Computed values

1. the gas-phase dissociation InF2(NH2)⁻ → InF(NH2)⁻ + F: ωB97M-V//ωB97X-D3(BJ) (remark: not checked against measurements) fragmentation energy at 0 K 3.88 eV
2. bare W(110) slab, reaction [C5H14NSi]* + Mo(NtBu)2(NMe2)2 → NMe2* + [C5H14NSi]Mo(NtBu)2(NMe2)* (Mo(NtBu)2(NMe2)2 = bis(tert-butylimido)bis(dimethylamido)molybdenum) at a full inhibitor layer of (dimethylamino)trimethylsilane (bound by SiMe3(NMe2) → SiC5H14N* + ½ H2; 2.0 per nm²), 1.48 nm² surface unit cell, gas-phase pressure of 10 Pa: transition-state theory on optB88-vdW//r2SCAN+rVV10 (remark: not checked against measurements; its electronic state is in doubt; the product can fall back, so it assumes a further step that takes 1 s; with estimated vibrations) log10 of net reaction events per site per second at 150 °C, disregarding competing reactions -21.4, log10 of net reaction events per site per second at 250 °C, disregarding competing reactions -18.6, log10 of net reaction events per site per second at 350 °C, disregarding competing reactions -17.7
3. La-substituted polar orthorhombic Hf₀.₅Zr₀.₅O₂ with La on 6.25% of cation sites and 1.56% of the O sites vacant to compensate it, (111) epitaxial film, biaxial strain of -2%, alloy modelled by one Hf₁₅Zr₁₅La₂O₆₃ SQS, spatially uniform switching via a tetragonal structure: HSE06 on r2SCAN+rVV10 geometries calculated band gap (at the transition state) 5.05 eV
4. amorphous mixed oxide of indium, gallium and zinc in the atomic proportions 2:2:1, O atom (neighbours Ga at 1.89 Å (which has 5 O), In at 2.06 Å (6 O), In at 2.25 Å (5 O)), defect-free, melt-quenched sample 6: r2SCAN ΔSCF (remark: not checked against measurements; a learned potential made the glass) O 1s XPS binding energy shift vs. the mean over O atoms in the defect-free film -0.24 eV
5. substrate-free Hf₀.₅Zr₀.₅O₂ film 8 cation layers thick, cut parallel to the (112) plane of the tetragonal P42/nmc crystal, indexed with a = 3.6 Å, b = 3.6 Å, c = 5.2 Å, alternating Hf/Zr layers, coverage of 2 H₂O per 37 Å² surface cell on each side: r2SCAN+rVV10 (remark: not checked against measurements; it may have no barrier to the lower form; only metastable) mean effective coordination number CN_eff for cation plane 1 from the top surface and its counterpart from the bottom surface 6.4, mean effective coordination number CN_eff for cation plane 2 from the top surface and its counterpart from the bottom surface 6.2, mean effective coordination number CN_eff for cation plane 3 from the top surface and its counterpart from the bottom surface 7.4, mean effective coordination number CN_eff for cation plane 4 from the top surface and its counterpart from the bottom surface 6.7
6. cerium-doped HfO₂ in the polar Pca2_1 phase, Ce on 37.5% of cation sites, mechanically free, single Hf₂₀Ce₁₂O₆₄ SQS, monodomain, long axis as 1, polarization as 3, sign of P taken from the fluorite reference: r2SCAN+rVV10 (remark: not checked against measurements; the polar phase is strongly distorted) piezoelectric tensor component d31 12.0 pm/V, piezoelectric tensor component d32 2.3 pm/V, piezoelectric tensor component d15 2.9 pm/V, piezoelectric tensor component d24 11.9 pm/V
7. amorphous mixed oxide of indium, gallium and zinc in the atomic proportions 10:1:1, In atom (bonded to 5 O; to 6 O without the defect; 2.29 Å from the defect) at an O vacancy (charge 0; the missing O was bonded to 4 In; nearest metals In at 1.9 Å, In at 2.1 Å, In at 2.3 Å, In at 2.3 Å and In at 3.4 Å): DFT (r2SCAN) (remark: such values missed their lab check, which had only other elements; a learned potential made the glass) quadrupole coupling constant C_Q of ¹¹⁵In 157 MHz, η (EFG) 0.37
8. gallium zinc oxide (amorphous, 1 Ga per 1 Zn), Zn atom (neighbours O at 1.81, 1.90 and 1.90 Å; nearest metal Zn at 2.92 Å; 2.35 Å from the defect) at an O vacancy (charge +2; the missing O was bonded to 1 Ga and 3 Zn; nearest metals Zn at 2.0 Å, Zn at 2.3 Å, Zn at 2.5 Å, Ga at 3.2 Å and Ga at 3.2 Å): DFT (r2SCAN) (remark: not checked against measurements; a learned potential made the glass; includes a lasting rearrangement of the glass; without the cell's charged background, about 0.2 eV higher per unit of positive charge; with the core hole its sign may differ) initial-state chemical shift of the Zn 1s binding energy from its mean in the defect-free film 1.03 eV, defect-induced initial-state shift in the Zn 1s binding energy of the same atom 1.36 eV
9. monoclinic zirconium dioxide (P2₁/c, monoclinic), Mg_Zr-V_O associate, charge 0, on the O site with 3 Zr at 2.05 to 2.16 Å, atom: Zr with 6 O at 2.04 to 2.23 Å, 2.3 Å from the defect: HSE06 ΔSCF on r2SCAN geometries (remark: such values missed their lab check, which had only other elements) Zr 3d core-level shift relative to the perfect crystal 0.25 eV
10. indium zinc oxide (amorphous, 5 In per 1 Zn), In atom (bonded to 4 O; to 6 O without the defect; 2.73 Å from the defect) at an O vacancy (charge +2; the missing O was bonded to 3 In and 1 Zn; nearest metals Zn at 2.5 Å, In at 2.6 Å, In at 2.7 Å, In at 2.7 Å and In at 3.0 Å): DFT (r2SCAN) (remark: not checked against measurements; a learned potential made the glass; without the cell's charged background, about 0.2 eV higher per unit of positive charge; with the core hole its sign may differ) initial-state chemical shift of the In 1s binding energy from its mean in the defect-free film 0.77 eV, defect-induced initial-state shift in the In 1s binding energy of the same atom 0.42 eV
11. InGaZnO₄ quenched into the amorphous state at 270 K ps⁻¹, O atom (bonded to 2 Ga and 2 Zn; 2.66 Å from the defect) at an O vacancy holding one H (charge -1; as H on metal; the missing O was bonded to 1 In and 3 Zn; nearest metals In at 1.6 Å, In at 1.8 Å, Zn at 2.0 Å, Zn at 3.6 Å and In at 3.9 Å): DFT (r2SCAN) (remark: not checked against measurements; a learned potential made the glass; metals trap two of the electrons, and in HSE06 such forms are almost never as stable as charge +1; includes a lasting rearrangement of the glass; without the cell's charged background, about 0.2 eV higher per unit of positive charge; with the core hole its sign may differ) initial-state chemical shift of the O 1s binding energy from its mean in the defect-free film 0.05 eV, defect-induced initial-state shift in the O 1s binding energy of the same atom 0.19 eV
12. amorphous La2O3 on amorphous HfO2, O atom (bonded to 3 La at 2.30 to 2.35 Å; 6.3 Å into the amorphous La2O3 from the interface) in a stack: HSE06 ΔSCF (remark: atoms' shifts narrowly missed their lab check; one small model of the interface) oxygen 1s binding energy minus its average over the interior of the amorphous La₂O₃ layer -0.26 eV
13. MnP-type NiSi(010) with one C adatom per surface cell, periodic surface cell of 114 Å²: LAK + Boltzmann transport (remark: the same calculation in r2SCAN missed its lab check on pure metals) non-specularity 1 − p of electron scattering (0 if specular) 0.794, resistivity size-effect coefficient per surface, Δρ × t, thick-film limit, average over current directions 17.27 μΩ cm nm, Δρ·d per surface, thick-film limit, I ∥ [100] 13.77 μΩ cm nm, Δρ·d per surface, thick-film limit, I ∥ [001] 20.77 μΩ cm nm, diffuse scattering cross section per defect 44.9 Å², Δ(ρt) relative to the clean surface, per defect per nm² 9.77 μΩ cm nm
14. monoclinic hafnia, Cu_Hf, charge -2, spin 1/2, about C1 symmetry, nucleus: Hf with 7 O at 1.99 to 2.27 Å, 3.73 Å from the atom with the most spin: DD-PBE0 on HSE06 geometries (remark: hardly checked against measurements for such a metal; the isotropic part lacks core polarization) isotropic hyperfine coupling constant of ¹⁷⁷Hf 6.32 MHz, ¹⁷⁷Hf anisotropic hyperfine parameter b (A∥ = a + 2b) 0.63 MHz
15. NH₃* + Cl* -> NH₂* + HCl* on Cu (111): harmonic transition-state theory on RPBE//rev-vdW-DF2 log10 of the site-normalized forward rate constant in s⁻¹ at unit coverages, 200 °C -1.1, log10 of the site-normalized forward rate constant in s⁻¹ at unit coverages, 300 °C 1.4, log10 of the site-normalized forward rate constant in s⁻¹ at unit coverages, 400 °C 3.1, log10(k_rev/s⁻¹) at 300 °C, per site at unit coverages 12.3
16. wurtzite ZnO with Mg on 66.7% of the cation sites, (0001) film at +2% biaxial strain, one quasi-random Mg32Zn16O48 cell, uniform polarization reversal through the layered hexagonal structure: HSE06 on r2SCAN+rVV10 geometries (remark: not checked against measurements) activation barrier for ferroelectric switching 62.5 meV per formula unit
17. α-cristobalite SiO₂(101) with 4.9 Q³ silanols/nm², C atom (in C3H9AlNO; bonded to 3 H and C; one of 2 alike) of the adsorbed product of the step O-AlMe(OiPr)* + NH3 → O-Al(NH2)(OiPr)* + CH4 (earlier: AlMe2(OiPr) monomer binds at O-H and loses Me as CH4), surface concentration Γ = 0.61 nm⁻²: r2SCAN on r2SCAN+rVV10 geometries (remark: the product may have lower forms) ground-state Bader charge of C 0.05 e, C Bader charge (core-hole state, incl. hole charge) -1.09 e, adsorbate Bader electron gain in the core-hole state (overstates charge transfer) 0.06, CLS_max − CLS_min for C 1s over like atoms (initial state) 0.33 eV
18. clean (10-10) surface of AlN, N atom (in C4H12NSi; bonded to 2 C and Si, and to Al of the surface) of reacted SiMe3(NMe2) (split into C4H12NSi (on Al and N) and CH3 (on Al)), surface concentration Γ = 1.08 nm⁻²: HSE06 ΔSCF on r2SCAN+rVV10 geometries (remark: its lab check passed, but had no case like this; other products may be lower) N 1s binding energy (referenced to the vacuum level of the adsorbate-free surface, calibrated to one measured line) 404.81 eV, N 1s chemical shift referenced to the substrate's own N 1s line 3.69 eV
19. gas-phase dissociative ionization e⁻ + TeH(OEt) → TeH⁺ + OEt + 2 e⁻: r2SCAN-D4//ωB97X-D3(BJ) (remark: not checked against measurements; a structure keeps a stray imaginary mode) thermochemical threshold at 0 K 10.87 eV
20. rutile TiO2, (100) film at 0% biaxial strain, space group P42/mnm, the ideal rutile cell's axes, single domain at 0 K and fixed strain: r2SCAN+rVV10 with PBEsol's Born charges and ε∞ (remark: this method missed its lab check; undoped rutile TiO2 comes out much too soft) effective out-of-plane k value over ±1 MV/cm 211, induced out-of-plane polarisation at a field of 1 MV/cm 18.62 μC cm⁻², stored energy density U (E = 1 MV/cm, out of plane) 8.18 J/cm³
21. first transition state in the aqueous cleavage of the Ge-H bond of Ge(SiH3)3-H (a cluster model of SiGe) by F⁻, 3 further explicit waters, etchant at 1 mol/L, direct path with no adduct; at this point: Ge-F forms, Ge-O forms and Ge-H breaks: ωB97M-V/SMD//B3LYP-D4 WBI(Ge–H_leaving) 0.04, central Ge atomic charge (IAO) 0.34 e, IAO charge q(H) of the leaving atom -0.52 e
22. alpha-quartz GeO2 (P3121), vacancy of O, charge +1, spin 1/2, about C1 symmetry, nucleus: Ge with 4 O at 1.70 to 1.92 Å, part of the defect, 4.39 Å from the atom with the most spin: PBEsol on HSE06 geometries (remark: this charge is never the stable one) nuclear quadrupole coupling constant CQ of ⁷³Ge -58.0 MHz, Voronoi atomic spin population ρ 0.002 electrons
23. H-terminated 4H-SiC(11-20) (apart from the reaction site), band of the umbrella of SiH3 bonded to C (mixed with the bend of SiH bonded to three C; one mode per cell) at the reacting site after the step SiH4(g) → SiH3* + H* (at two bonded surface atoms (bare Si and bare C)), 1.1 nm² supercell: rev-vdW-DF2 (remark: the product may have lower forms) harmonic vibrational wavenumber ν̃ 951 1/cm
24. surface reaction Ru(C₂H₅)* + H* = Ru* + C₂H₆* on the (0001) facet of Ru: optB88-vdW//rev-vdW-DF2 (remark: the same calculation in rev-vdW-DF2 missed its lab check; only an estimate, as no saddle converged) activation energy relative to the separately adsorbed reactants 0.79 eV